DFT results

r²SCAN+rVV10 run on YBiS3 in P21/m, No. 11, at 300 kelvin finished: frequency below which heat is carried in 100 nm grains (50%) = 45 cm-1, frequency below which heat is carried in 100 nm grains (90%) = 134 cm-1
r²SCAN+U run on Y3VO6 in Cmc21, at 600 K finished: frequency below which heat is carried in 100 nm grains (50%) = 70 cm-1, frequency below which heat is carried in 100 nm grains (90%) = 253 cm-1